Computed values

In7GaSe5S3 (P3m1) | rVV10 | shear modulus (Hill average) 13.64 GPa | Young's modulus (Hill average) 35.38 GPa | elastic constant C11 63.15 GPa | elastic constant C12 21.52 GPa | elastic constant C13 15.07 GPa | elastic constant C33 40.34 GPa
CoFe5Mn2 (P3m1, trigonal) | MEAM (force field) | shear modulus (Hill average) 46.88 GPa | Young's modulus (Hill average) 128.8 GPa | elastic constant C11 236.9 GPa | elastic constant C12 145.6 GPa | elastic constant C13 122.6 GPa | elastic constant C33 271.9 GPa
RbNa2Cu3P2 (R-3m) | r²SCAN | shear modulus (Hill average) 22.04 GPa | Young's modulus (Hill average) 54.74 GPa | elastic constant C11 64.53 GPa | elastic constant C12 21.58 GPa | elastic constant C13 25.44 GPa
C6H6N2O4Se (Cc, monoclinic) | SevenNet-0+D3(BJ) (machine-learned potential) | shear modulus (Hill average) 6.77 GPa | Young's modulus (Hill average) 17.63 GPa | Poisson's ratio (Hill average) 0.301